First-principles data

the (0001) facet of Ti5Si3, Si/Ti-terminated, with adsorbed SiCl (in-plane cell area 1.44 nm²) was studied in RPBE//rev-vdW-DF2 (remark: not checked against measurements), where its mean formation energy per adsorbate at 8.3 per nm², referenced to SiH4(g), HCl(g) and H2(g) equals -0.73 eV and its mean formation energy per adsorbate at 10.4 per nm², referenced to SiH4(g), HCl(g) and H2(g) equals -0.47 eV.
an adlayer of atomic N on Al-terminated Ni2Al3(10-11) (1.21 nm² cell) was studied in RPBE//rev-vdW-DF2 (remark: not checked against measurements; the surface itself rearranges), where its mean energy of formation per adsorbate from N2(g) at 10.8 per nm² equals -0.96 eV.
an adlayer of atomic O on Al-terminated NiAl(100) (1.0 nm² cell) was studied in optB88-vdW//rev-vdW-DF2 (remark: not checked against measurements; the surface itself rearranges; lies above a mixture of thinner and denser layers in rev-vdW-DF2), where its mean energy of formation per adsorbate from O2(g) at 6.0 per nm² equals -4.62 eV.
Within RPBE//rev-vdW-DF2, a layer of adsorbed CH on the Al/Cu-terminated (101) facet of θ-CuAl2 (in-plane cell area 1.41 nm²) (remark: not checked against measurements; the surface itself rearranges; may be far too high, as forms that rebuild the surface were set aside) is found to have an average formation energy per adsorbed species at 8.5 per square nanometre, relative to CH4 and H2 in the gas phase of 2.02 eV and an average formation energy per adsorbed species at 9.2 per square nanometre, relative to CH4 and H2 in the gas phase of 2.01 eV.